Ru (0001), bare, AlCl3 adsorbed on a full inhibitor layer of butanethiol (bound by BuSH → C4H9S* + ½ H2; 5.7 per nm²), less one molecule per cell,, surface cell area 1.57 nm² by r2SCAN+rVV10 => shortest Cl–Ru distance between the molecule and the surface (Cl in the molecule, Ru in the surface) 2.55 Å, shortest Al–Ru distance between the molecule and the surface (Al in the molecule, Ru in the surface) 2.48 Å, height of the precursor's Al relative to the undisturbed layer's topmost non-H atom -4.6 Å, net Bader charge of the adsorbed molecule -0.18 e
disordered RuO₂/Ru(0001) with 3.8 OH nm⁻², a stand-in for ruthenium's native oxide, MoCl5 adsorbed on a full inhibitor layer of bis(dimethylamino)dimethylsilane (bound by SiMe2(NMe2)2 + H* → SiC4H12N* + C2H7N; 1.9 per nm²), less one molecule per cell,, surface cell area 1.57 nm² by r2SCAN+rVV10 (remark: its electronic state is in doubt; one patch of a glass that a learned potential made) => shortest Cl–Ru distance between the molecule and the surface (Cl in the molecule, Ru in the surface) 2.45 Å, shortest Mo–O distance between the molecule and the surface (Mo in the molecule, O in the surface) 1.89 Å, height of the precursor's Mo relative to the undisturbed layer's topmost non-H atom -1.0 Å, net Bader charge of the adsorbed molecule -0.50 e